First-principles data

[GGA-PBEsol] hexagonal zirconium monosulfide (ZrS) (space group #194), (101̄0)-oriented surface, slab thickness = 5.8 Å (remark: doubtful): density of states within about 0.2 eV of the Fermi level = 0.421 states/eV per atom
[PBE+rVV10L] rhombohedral Pt₂PBr (space group #160): density of states within about 0.2 eV of the Fermi level = 0.226 states/eV per atom, mean Fermi velocity = 3.589 10⁵ m/s
[PBE+D3(BJ)] Ag₃In, (111)-oriented film, ~10 Å thick, outermost Ag replaced by Li: density of states within about 0.2 eV of the Fermi level = 0.586 states/eV per atom
[r²SCAN+rVV10] rhombohedral nickel monoaluminide (NiAl) (space group #166): density of states within about 0.2 eV of the Fermi level = 0.378 states/eV per atom, mean Fermi velocity = 6.628 10⁵ m/s
[r²SCAN] rhombohedral Ba₂SrPt₃Sb₃ (space group #155), (101̄0)-oriented surface, slab thickness = 9.1 Å: density of states within about 0.2 eV of the Fermi level = 0.502 states/eV per atom
[LDA] AgPd2AuSn2 (space group P-3m1): density of states within about 0.2 eV of the Fermi level = 0.280 states/eV per atom
[GGA-PBE] C49 zirconium disilicide: density of states within about 0.2 eV of the Fermi level = 0.231 states/eV per atom
[GGA-PBEsol] trigonal Al₂Cu (space group #164): density of states within about 0.2 eV of the Fermi level = 0.268 states/eV per atom
[GGA-PBEsol] orthorhombic Fe₃CoPdNi (space group #38), (010)-oriented surface, slab thickness = 3.6 Å: density of states within about 0.2 eV of the Fermi level = 1.089 states/eV per atom, spin polarisation near the Fermi level = -64.04 %, largest spin moment on one atom = 2.908 μB
[GGA-PBE] molybdenum (Mo), (001)-oriented film, slab thickness of about 8 Å: density of states within about 0.2 eV of the Fermi level = 1.431 states/eV per atom
[GGA-PBE] ruthenium (Ru), (001)-oriented film, ~9 Å thick, outermost Ru replaced by Ni: density of states within about 0.2 eV of the Fermi level = 1.285 states/eV per atom
[r²SCAN+rVV10] B20 nickel monosilicide, (001)-oriented surface, slab thickness = 8.9 Å: density of states within about 0.2 eV of the Fermi level = 0.280 states/eV per atom
[r²SCAN] monoclinic CoPdSi₂ (space group #4), (100)-oriented surface, slab thickness = 9.2 Å: density of states within about 0.2 eV of the Fermi level = 0.414 states/eV per atom
[GGA-PBE] B31 rhodium germanide: density of states within about 0.2 eV of the Fermi level = 0.486 states/eV per atom
[GGA-PBEsol] tetragonal tin antimonide (SnSb) (space group #119): density of states within about 0.2 eV of the Fermi level = 0.520 states/eV per atom
[LDA] GaBNSb (space group R3m), (11-20) surface, 5.2 Å film: density of states within about 0.2 eV of the Fermi level = 0.234 states/eV per atom